DFT results

CdZnHg₂S₄ (space group #8)
functional: PET-OMat-S (machine-learned potential)
shear modulus (Hill average): 19.60 GPa
Young's modulus (Hill average): 52.43 GPa
Poisson's ratio (Hill average): 0.338
longitudinal speed of sound in a polycrystal: 3.684 km/s
transverse speed of sound in a polycrystal: 1.824 km/s
elastic Debye temperature: 208.7 K

barium zincate (space group #33)
functional: HSE12
calculated band gap: 4.21 eV

VNbP (space group #157), neutral Nb-on-vanadium antisite (Nb_V), 27-atom host supercell, chemical potentials taken from the elemental phases
functional: PET-OMAD-S (machine-learned potential)
defect formation energy: 0.63 eV

Ga6PSb3As2 (space group C2)
functional: r2SCAN meta-GGA
energy of formation: -0.31 eV per atom

Ba2Rh2Zn (space group R-3m), (11-20) surface, 4.4 Å film
functional: GAM
calculated band gap: 0.00 eV

ScAs, (001) film, about 14 Å thick, with Ti for the outermost Sc
functional: N12-SX
remark: doubtful
work function: 3.81 eV

Hg₂CdTe₃(0 1 0) (space group #9), film 13.8 angstroms in thickness
functional: PBEsol+D3
ionization potential: 5.03 eV

Zn₃Mg₂Se₂Te₃ (space group #8), In dopant on a Zn site (In_Zn) (site 1 of 3), substitution level 1/9
functional: HSE06 hybrid DFT
calculated widest gap near the Fermi level: 1.408 eV
calculated gap between filled and empty levels: 0.000 eV

MoVPtSe₆, neutral Mo-on-Se antisite (Mo_Se) (next to 2 Mo and 1 Pt) in a sheet, 27-site supercell
functional: DFT (PBEsol)
density of states within about 0.4 eV of the Fermi level: 0.479 states/eV per atom

Mo3Ni (space group Pm-3n), neutral Mo vacancy, 32-atom cell, Mo-rich
functional: MACE-MPA-0 (machine-learned potential)
defect formation energy: 2.45 eV

Co₄Hf₂ScSi₄ (space group #12), Zr dopant on a Hf site (Zr_Hf), substitution level 1/6
functional: PET-OMAD-S (machine-learned potential)
substitution energy: -0.03 eV

Ir₅Ti (space group #65)
functional: rev-vdW-DF2
remark: doubtful: it includes the strain energy of another functional's geometry
energy of formation: -0.46 eV per atom

SnTiZrS₆ (space group #156)
functional: B3PW91
calculated widest gap near the Fermi level: 1.630 eV
calculated gap between filled and empty levels: 1.630 eV

Pd3Zn2O8 (space group C2/m), neutral Pd interstitial, 26-atom cell
functional: HSE06 hybrid DFT
calculated widest gap near the Fermi level: 0.961 eV
calculated gap between filled and empty levels: 0.000 eV

Si₇C₅ (space group #6), neutral Li interstitial defect (Liᵢ), 24-site supercell
functional: r2SCAN meta-GGA
density of states within about 0.4 eV of the Fermi level: 0.129 states/eV per atom

CoMoNb₂(1 1 0) (space group #225), film 8.8 angstroms in thickness
functional: DFT (PBEsol)
calculated band gap: 0.00 eV

ScU3Re8 (space group P3m1)
functional: DFT (PBEsol)
density of states within about 0.4 eV of the Fermi level: 1.674 states/eV per atom
spin polarisation near the Fermi level: 10.30 %
largest spin moment on one atom: 0.966 μB

Sn₃AlCu₄La₂ (space group #21)
functional: HSE12
density of states within about 0.4 eV of the Fermi level: 0.299 states/eV per atom

RuTaLiSi (space group #216)
functional: TM
calculated widest gap near the Fermi level: 0.580 eV
calculated gap between filled and empty levels: 0.580 eV

Re₂STe₃ (space group #2), P dopant on a S site (P_S), substitution level 1/6
functional: r2SCAN+rVV10
calculated widest gap near the Fermi level: 0.291 eV
calculated gap between filled and empty levels: 0.000 eV

La₂S₂Po (space group #164)
functional: SOGGA
elastic constant C13: 40.75 GPa
elastic constant C33: 79.56 GPa
elastic constant C44: 34.93 GPa
Poisson's ratio (Hill average): 0.315

Ni₂Co₃Ir (space group #156)
functional: DFT (PBEsol)
elastic constant C13: 138.4 GPa
elastic constant C33: 429.3 GPa
elastic constant C44: 96.79 GPa
largest spin moment on one atom: 1.764 μB
Poisson's ratio (Hill average): 0.293
longitudinal speed of sound in a polycrystal: 5.847 km/s

GaV₃C(1 1 0) (space group #63), film 11.3 angstroms in thickness
functional: HSE12
work function: 3.62 eV

Al₄P₂AsSb (space group #38)
functional: DFT-LDA
calculated widest gap near the Fermi level: 0.487 eV
calculated gap between filled and empty levels: 0.487 eV

layered MoLiO₂(10-10) (space group #166), film 8.0 angstroms in thickness
functional: r2SCAN meta-GGA
remark: doubtful: the cells may differ in a second way, such as a distortion that only some of them made, so their differences needn't come from the stated change
density of states within about 0.2 eV of the Fermi level: 0.251 states/eV per atom

Al₃NiCo₂(11-20) (space group #156), film 6.7 angstroms in thickness
functional: DFT (PBEsol)
work function: 4.27 eV

SnPdRh₂ (space group #139), neutral Pd vacancy defect (Vac_Pd), 32-atom host supercell, chemical potentials taken from the elemental phases
functional: PET-OMAD-S (machine-learned potential)
defect formation energy: 1.16 eV

Cu₅NiPt₂(11-20) (space group #160), film 5.3 angstroms in thickness
functional: DFT (PBEsol)
calculated band gap: 0.00 eV

Ca₆GeO₈ (space group #225), neutral O vacancy defect (Vac_O) (6-fold site), 30-atom host supercell, chemical potentials taken from the elemental phases
functional: SevenNet-0 (machine-learned potential)
defect formation energy: 7.40 eV

ReNb₃Se₈, W dopant on a Nb site (W_Nb) (site 3 of 3) in a sheet, substitution level 1/9
functional: HSE06 hybrid DFT
remark: doubtful: the cell isn't fully relaxed
density of states within about 0.4 eV of the Fermi level: 0.125 states/eV per atom
spin polarisation near the Fermi level: -7.69 %
net spin moment of the cell: 2.999 μB
largest spin moment on one atom: 0.445 μB

Mg₅Sb (space group #65), Sn dopant on a Mg site (Sn_Mg) (site 2 of 3), substitution level 1/30
functional: DFT (PBEsol)
substitution energy: -0.26 eV

V₄Mn₃CaO₁₂ (space group #204), Fe dopant on a vanadium site (Fe_V), substitution level 1/8
functional: DFT (PBEsol)
density of states within about 0.4 eV of the Fermi level: 0.546 states/eV per atom
spin polarisation near the Fermi level: 27.22 %
net spin moment of the cell: 37.55 μB
largest spin moment on one atom: 3.523 μB